Calculated properties

hcp Mg (P63/mmc), -0.8% biaxial strain in the (11-20) plane by GGA-PBE => mean density of states in a window of roughly ±0.2 eV centred on EF 0.378 states/eV per atom
L21 InAu₂Lu by GGA-PBEsol => mean density of states in a window of roughly ±0.2 eV centred on EF 0.397 states/eV per atom, ⟨vF⟩ 9.068 10⁵ m/s
HfCo₂Si₂ (I4/mmm), (001)-plane biaxial strain: +1.6% by GGA-PBEsol => mean density of states in a window of roughly ±0.2 eV centred on EF 0.589 states/eV per atom, strain energy Es 7.193 meV atom⁻¹, mean in-plane stress σ∥ (positive = tensile) 5.019 GPa
Hf₂Pb₃C₃Sn₂ (R3m) by DFT-LDA => mean density of states in a window of roughly ±0.2 eV centred on EF 0.495 states/eV per atom
yttrium phosphide (P6₃/mmc) by r²SCAN => mean density of states in a window of roughly ±0.2 eV centred on EF 0.024 states/eV per atom
NiFeMn₂ (P4/mmm) by PBE+rVV10L => mean density of states in a window of roughly ±0.2 eV centred on EF 0.923 states/eV per atom, spin polarization near the Fermi level 35.70 %, largest local magnetic moment (spin contribution) 3.467 μB
AlLa₆Mg (P4/mmm), uniaxially strained by +1% along [001] by GGA-PBEsol => mean density of states in a window of roughly ±0.2 eV centred on EF 1.295 states/eV per atom, strain energy Es 0.440 meV atom⁻¹, axial stress under uniaxial loading (tensile positive) 0.426 GPa
Co3NiAl4 (R3), -1% uniaxial strain along [11-20] by DFT-LDA => mean density of states in a window of roughly ±0.2 eV centred on EF 0.776 states/eV per atom
Ru₂PtMn₃Sb₃ (P3m1) by r²SCAN => mean density of states in a window of roughly ±0.2 eV centred on EF 0.611 states/eV per atom, spin polarization near the Fermi level -12.42 %, largest local magnetic moment (spin contribution) 3.871 μB
SnHgK₂Br₆ (P4/mmm), lattice parameters set to K₂HgSnCl₆ values by GGA-PBE => mean density of states in a window of roughly ±0.2 eV centred on EF 0.090 states/eV per atom
Al₃Co₄Si (R3), (0001)-plane biaxial strain: -0.8% by GGA-PBEsol => mean density of states in a window of roughly ±0.2 eV centred on EF 0.807 states/eV per atom, largest local magnetic moment (spin contribution) 0.000 μB
AlCo₂La₂As (P4mm), (001)-plane biaxial strain: +0.5% by GGA-PBEsol => mean density of states in a window of roughly ±0.2 eV centred on EF 0.677 states/eV per atom, spin polarization near the Fermi level 16.69 %, largest local magnetic moment (spin contribution) 0.622 μB
silver (Im3̄m) by rSCAN => mean density of states in a window of roughly ±0.2 eV centred on EF 0.271 states/eV per atom, ⟨vF⟩ 14.38 10⁵ m/s, elastic modulus C11 96.55 GPa, elastic modulus C12 106.2 GPa, elastic modulus C44 58.60 GPa
yttrium dicarbide (I4/mmm) by MS2 => mean density of states in a window of roughly ±0.2 eV centred on EF 0.400 states/eV per atom, ⟨vF⟩ 6.032 10⁵ m/s
NiCdGa4Bi4 (C222), at 4.5 GPa by r²SCAN => mean density of states in a window of roughly ±0.2 eV centred on EF 0.438 states/eV per atom
ordered Cd₀.₅Zn₀.₅Te (P4/mmm) by GGA-PBEsol => mean density of states in a window of roughly ±0.2 eV centred on EF 0.476 states/eV per atom, ⟨vF⟩ 5.473 10⁵ m/s